First-principles data

With r2SCAN, we obtain for TiGeSi(010) surface [Cmcm] (remark: on (010), nearest to Ge) a r²SCAN co-adsorption energy of adjacent H₂ fragments of 0.70 eV.
With r2SCAN, we obtain for the (100) surface of ThNiSi3 [I4mm] (remark: on (100), nearest to Ni and Si) a r²SCAN co-adsorption energy of adjacent H₂ fragments of -0.11 eV.